Simulation summary

Task: estimate the HSE06 on r²SCAN geometries result for an O atom (bonded to 2 In and 1 Ga; 2.73 Å from the defect) at an O vacancy holding one H (charge +1; as H on metal; the missing O was bonded to 1 In and 2 Ga; nearest metals Ga at 1.5 Å, Ga at 2.0 Å, In at 2.5 Å, In at 3.2 Å and Ga at 3.6 Å) in amorphous phase of InGaZnO4 (3 K/ps quench) (remark: such values missed their lab check; a learned potential made the glass; includes a lasting rearrangement of the glass).
Answer: ¹⁷O C_Q 5.50 MHz